When NaGa₅Ti₂O₁₂ (Pbam, #55) is calculated with r²SCAN (remark: without LO-TO splitting), the highest optical phonon frequency at Γ is 878 cm^-1.
When YNbO4 (I41/amd) is calculated with HSE06 (remark: without LO-TO splitting), the highest optical phonon frequency at Γ is 924 cm^-1. Experiment gives YNbO4 (M fergusonite (monoclinic), C2/c) a highest zone-centre phonon of 815 cm⁻¹ (powder, Raman-active modes only, Raman spectroscopy).
We ran r²SCAN on CsV₃O₆(TeO₃)₂ (P6₃, #173) (remark: without LO-TO splitting) and found that its highest optical phonon frequency at Γ is 964 cm^-1.
When Ca₂PbO₄ (calcium plumbate) (Pbam, #55) is calculated with HSE06 (remark: without LO-TO splitting), the highest optical phonon frequency at Γ is 582 cm^-1.